At the r2SCAN meta-GGA level, a (11-20)-oriented surface of trigonal BaZrPd2Sb2 [P-3m1, no. 164] (film thickness 9.1 Å) shows a VBM depth below vacuum of 3.56 eV.

According to HSE06 hybrid DFT, the (11-20) surface of HgZn3STe3 [P3m1] (6.4 Å film) has a VBM depth below vacuum of 5.87 eV.